Simulation summary

the reaction TiBr4* → TiBr3* + Br* on Si-terminated C54-TiSi2(111) precovered with 17.6 Ti per nm², 1.36 nm² cell by rev-vdW-DF2 => Ti-Br bond length in the transition state (breaking bond) 3.28 Å, ν‡ (magnitude of the imaginary frequency, fixed slab) 37 1/cm, net QTAIM charge on the adsorbate in the transition state -2.03 e, zero-point vibrational energy correction to the forward reaction barrier -0.01 eV
the reaction Al(CH3CH(CH2)CH3)3* + TiBr4* → Al(CH3CH(CH2)CH3)3Br* + TiBr3* on Al-terminated Al3Ti(110) by rev-vdW-DF2 (remark: the program warned about an electronic state) => Ti-Br bond length in the transition state (breaking bond) 3.34 Å, r(Al···Br) of the newly forming bond in the transition structure 2.87 Å, ν‡ (magnitude of the imaginary frequency, fixed slab) 41 1/cm, net QTAIM charge on the adsorbate in the transition state -1.78 e, zero-point vibrational energy correction to the forward reaction barrier -0.01 eV
reaction TiBr* → Ti* + Br* on Si-terminated TiSi(210) (axes b < c < a) by rev-vdW-DF2 => Ti-Br bond length in the transition state (breaking bond) 5.14 Å, ν‡ (magnitude of the imaginary frequency, fixed slab) 22 1/cm, net QTAIM charge on the adsorbate in the transition state 0.11 e, zero-point vibrational energy correction to the forward reaction barrier -0.01 eV
the reaction TiBr4* → TiBr3* + Br* on N/Ti-terminated TiN(100) by rev-vdW-DF2 => Ti-Br bond length in the transition state (breaking bond) 4.06 Å, ν‡ (magnitude of the imaginary frequency, fixed slab) 27 1/cm, net QTAIM charge on the adsorbate in the transition state -0.85 e, zero-point vibrational energy correction to the forward reaction barrier -0.01 eV